Simulation summary

[optB86b-vdW on r2SCAN geometries] NiSi2 [Fm-3m], dissolved Fe, rich limits set by the pure elements or spontaneous vacancies, ignoring other compounds (remark: not checked against measurements): activation energy for interstitial diffusion at equilibrium under Ni-rich conditions, referenced to the most stable site = 4.22 eV, activation energy for interstitial diffusion at equilibrium under Si-rich conditions, referenced to the most stable site = 5.20 eV
[PBEsol on r2SCAN geometries] Mo2C [Pbcn], dissolved In, rich limits set by the pure elements or spontaneous vacancies, ignoring other compounds (remark: not checked against measurements): activation energy for interstitial diffusion at equilibrium under Mo-rich conditions, referenced to the most stable site = 5.53 eV, activation energy for interstitial diffusion at equilibrium under C-rich conditions, referenced to the most stable site = 5.83 eV
[RPBE on r2SCAN geometries] hexagonal molybdenum monocarbide (MoC) [P6̄m2, no. 187], Re impurity, rich limits set by the pure elements or spontaneous vacancies, ignoring other compounds (remark: not checked against measurements): activation energy for interstitial diffusion at equilibrium under Mo-rich conditions, referenced to the most stable site = 11.27 eV, activation energy for interstitial diffusion at equilibrium under C-rich conditions, referenced to the most stable site = 11.63 eV
[r2SCAN] ZrC [Fm-3m], dissolved In, rich limits set by the pure elements or spontaneous vacancies, ignoring other compounds (remark: not checked against measurements): activation energy for interstitial diffusion at equilibrium under Zr-rich conditions, referenced to the most stable site = 6.92 eV, activation energy for interstitial diffusion at equilibrium under C-rich conditions, referenced to the most stable site = 7.68 eV
[optB86b-vdW on r2SCAN geometries] orthorhombic iridium monosilicide (IrSi) [Pnma, no. 62], Ga impurity, rich limits set by the pure elements or spontaneous vacancies, ignoring other compounds (remark: not checked against measurements): activation energy for interstitial diffusion at equilibrium under Ir-rich conditions, referenced to the most stable site = 2.92 eV, activation energy for interstitial diffusion at equilibrium under Si-rich conditions, referenced to the most stable site = 2.71 eV
[RPBE on r2SCAN geometries] hexagonal hafnium diboride (HfB₂) [P6/mmm, no. 191], Os impurity, rich limits set by the pure elements or spontaneous vacancies, ignoring other compounds (remark: not checked against measurements; may not be converged with the cell's size; this route is in doubt): activation energy for interstitial diffusion at equilibrium under Hf-rich conditions, referenced to the most stable site = 8.15 eV, activation energy for interstitial diffusion at equilibrium under B-rich conditions, referenced to the most stable site = 11.08 eV
[optB86b-vdW on r2SCAN geometries] orthorhombic molybdenum mononitride (MoN) [Pnma, no. 62], Be impurity, rich limits set by the pure elements or spontaneous vacancies, ignoring other compounds (remark: not checked against measurements; the perfect host can distort, which makes this less sure; this route is in doubt): activation energy for interstitial diffusion at equilibrium under Mo-rich conditions, referenced to the most stable site = 4.59 eV, activation energy for interstitial diffusion at equilibrium under N-rich conditions, referenced to the most stable site = 5.66 eV
[RPBE on r2SCAN geometries] orthorhombic rhodium silicide (RhSi) [Pnma, no. 62], Ge impurity, rich limits set by the pure elements or spontaneous vacancies, ignoring other compounds (remark: not checked against measurements): activation energy for interstitial diffusion at equilibrium under Rh-rich conditions, referenced to the most stable site = 4.67 eV, activation energy for interstitial diffusion at equilibrium under Si-rich conditions, referenced to the most stable site = 3.09 eV